First-principles data

When lanthanum replacing yttrium in hexagonal Sb3Sc2Y3 (P63/mcm) (16.7% La substitution) is calculated with PBEsol+SOC, the density of states within about 0.4 eV of the Fermi level is 0.897 states/eV per atom.